HfPu3Tl3S8 (No. 166) was studied in r²SCAN+rVV10, where its electrons per atom (filled shells, Hf 5d) equals 2.5, its electrons per atom (filled shells, S 3p) equals 4.5 and its band centre from the valence band top (filled shells, S 3p) equals -3.07 eV.
Al3Cu2PdZr2Hf (No. 38) was studied in DFT (r2SCAN), where its reflectance (450 nm) equals 51 %, its reflectance (550 nm) equals 52 %, its reflectance (633 nm) equals 53 % and its reflectance (650 nm) equals 54 %.
Within DFT (r2SCAN), LiCaCoH6 (F-43m) is found to have an electron density of states mass of 1.5 m_e, an effective density of conduction states at 300 K of 4.6e+19 per cm³, a distance to the next conduction band of 2.95 eV, a hole mass of 28 m_e and a distance to the next valence band of 0.00 eV.
Sn8Co2Ba (No. 66) was studied in DFT (r2SCAN), where its volume equals 24.8 Å³/atom.
Within r²SCAN+U, Co2O5P (No. 15) is found to have an elastic constant (C46) of -6.9 GPa.
Within DFT (r2SCAN), V2Ti4Si3C3 (No. 15) is found to have a nearest neighbours (V–C) of 2.02 Å, a nearest neighbours (Ti–C) of 2.11 Å and a nearest neighbours (V–Si) of 2.56 Å.
Zn2SiO4 (No. 62) was studied in DFT (r2SCAN), where its mean Bader charge (Zn) equals 1.40 e, its mean Bader charge (Si) equals 3.29 e and its mean Bader charge (O) equals -1.52 e.
Within r²SCAN+rVV10 shifted to the HSE06 gap, C24H16CuF6O4 (No. 2) is found to have a refractive index at long wavelengths of 1.78, an electronic permittivity of 3.18, a refractive index at 589 nm of 1.85, a birefringence at long wavelengths of 0.477, a birefringence at 589 nm of 0.589 and a Abbe number of 13.
Within DFT (r2SCAN), Ba2SrAg6 (P6/mmm) is found to have an elastic constant (C11) of 73.4 GPa, an elastic constant (C12) of 42.6 GPa, an elastic constant (C13) of 23.9 GPa, an elastic constant (C33) of 41.1 GPa and an elastic constant (C44) of 18.2 GPa.
Within r²SCAN+U, TiRhMnO6 (No. 163) is found to have a mean Bader basin volume (Mn) of 6.9 Å³, a mean Bader basin volume (Rh) of 10.6 Å³, a mean Bader basin volume (Ti) of 6.6 Å³ and a mean Bader basin volume (O) of 10.7 Å³.
Within DFT (r2SCAN), CsTaWO6 (Imma) is found to have a distance to the next valence band of 0.00 eV.
Within DFT (r2SCAN), Rh2Ni6Mn (No. 12) is found to have a mean Bader basin volume (Mn) of 9.9 Å³, a mean Bader basin volume (Ni) of 10.9 Å³ and a mean Bader basin volume (Rh) of 15.0 Å³.
Within DFT (r2SCAN), Th2Cu4GaSi3 (P-4m2) is found to have a nearest neighbours (Cu–Si) of 2.36 Å, a nearest neighbours (Cu–Ga) of 2.44 Å and a nearest neighbours (Th–Si) of 3.13 Å.
GaFeMoC (No. 164) was studied in DFT (r2SCAN), where its field gradient Vzz (Mo) equals 2.33 ×10²¹ V/m², its field gradient's asymmetry (Mo) equals 0.13, its quadrupole coupling size (Mo) equals 1.24 MHz, its highest NQR line (Mo) equals 0.371 MHz, its field gradient Vzz (Fe) equals -3.42 ×10²¹ V/m² and its field gradient's asymmetry (Fe) equals 0.01.
Np3PbK4O12 (No. 229) was studied in r²SCAN+U, where its volume equals 16.2 Å³/atom.
TiZr3C2Sb2 (No. 156) was studied in DFT (r2SCAN), where its states at the Fermi level per eV per atom of its element (Zr 4d) equals 0.59, its states at the Fermi level per eV per atom of its element (Ti 3d) equals 1.04, its states at the Fermi level per eV per atom of its element (C 2p) equals 0.095, its states at the Fermi level per eV per atom of its element (Sb 5s) equals 0.025 and its states at the Fermi level per eV per atom of its element (Sb 5p) equals 0.56.
HgCoS4C4N4 (No. 82) was studied in DFT (r2SCAN), where its energy above hull equals 293 meV/atom, its cohesive energy equals 4.60 eV/atom, its density equals 2.89 g/cm³ and its formation energy with spin-orbit coupling equals 0.155 eV/atom.
Within DFT (r2SCAN), AlAg2NaF6 (No. 148) is found to have a field gradient Vzz (Na) of 0.30 ×10²¹ V/m², a field gradient's asymmetry (Na) of 0.00, a quadrupole coupling size (Na) of 0.746 MHz, a highest NQR line (Na) of 0.373 MHz, a field gradient Vzz (Ag) of 4.61 ×10²¹ V/m² and a field gradient's asymmetry (Ag) of 0.00.
Y2RuGa (P4/mmm) was studied in DFT (r2SCAN), where its mean Bader basin volume (Y) equals 15.5 Å³, its mean Bader basin volume (Ru) equals 28.1 Å³ and its mean Bader basin volume (Ga) equals 25.1 Å³.
Within DFT (r2SCAN), Zn2Au5Ag5 (No. 12) is found to have a field gradient Vzz (Zn) of -2.01 ×10²¹ V/m², a field gradient's asymmetry (Zn) of 0.11, a quadrupole coupling size (Zn) of 5.93 MHz and a highest NQR line (Zn) of 1.77 MHz.
Within r²SCAN+rVV10, MgLa3N (No. 47) is found to have a states at the Fermi level per eV per atom of its element (La 5d) of 1.18, a states at the Fermi level per eV per atom of its element (La 4f) of 0.10 and a states at the Fermi level per eV per atom of its element (N 2p) of 0.15.
Within r²SCAN+rVV10, RuCa4 (No. 72) is found to have a field gradient Vzz (Ru) of -11.2 ×10²¹ V/m², a field gradient's asymmetry (Ru) of 0.01, a quadrupole coupling size (Ru) of 124 MHz and a highest NQR line (Ru) of 37.3 MHz.
Within hybrid DFT (HSE06), C17H17NO5 (No. 2) is found to have a computed least direct gap of 4.10 eV and a computed band gap with spin-orbit coupling of 4.08 eV.
Pt6Ni2Ge (No. 12) was studied in DFT (r2SCAN), where its net moment equals 0.29 μB/atom.